| compound | symmetry | method | result |
|---|---|---|---|
| La2Pt4AgSn3 | P-4m2 | r2SCAN | colour parameter L* 75; CIELAB red-green coordinate a* -1; yellowness (b*) 9; metric chroma C*$_{ab}$ 9 |
| Mo$_{2}$IrPt | Pmm2 | r2SCAN | real part ε$_{1}$ of the complex permittivity for 633 nm light 15; imaginary part of the dielectric function at 633 nm 30 |